When one Nb atom on suspended single-layer h-BN with a double vacancy (at the transition state for crossing the sheet) is calculated with r2SCAN+rVV10, the ΔE<sub>def</sub>(sheet) is 2.10 eV.